Within r²SCAN, an O atom (bonded to 2 In, 1 Ga and 1 Zn; 3.87 Å from the defect) at an O vacancy holding one H (charge -1; as H on metal; the missing O was bonded to 2 Ga and 2 Zn; nearest metals Zn at 2.0 Å, Ga at 2.0 Å, Zn at 2.0 Å, Ga at 2.4 Å and Zn at 3.3 Å) in amorphous-phase InGaZnO4 (remark: such values missed their lab check; a learned potential made the glass; metals trap two of the electrons, and in HSE06 such forms are almost never as stable as charge +1) is found to have a ¹⁷O quadrupole coupling constant (C_Q) of -3.10 MHz and a quadrupolar asymmetry of 0.18.